{"compound": "bare Ru(0001) slab", "system": "C atom (bonded to 2 C and N, and to Ru of the surface; C-C 1.42 to 1.44 Å, C-N 1.42 Å, C-surface Ru 2.35 Å) of intact adsorbed benzotriazole, areal coverage of 0.99 per square nanometer", "method": "r2SCAN+rVV10", "height above the adsorbate-free surface's top heavy atom [Å]": 2.1}
{"compound": "pristine (-111) facet of m-HfO2", "system": "F atom (in F5W; bonded to W; F-W 1.84 Å) of reacted WF6 (split into F5W (on Hf and O) and F (on Hf)), areal coverage of 0.76 per square nanometer", "method": "r2SCAN+rVV10", "remark": "other products may be lower", "height above the adsorbate-free surface's top heavy atom [Å]": 2.9}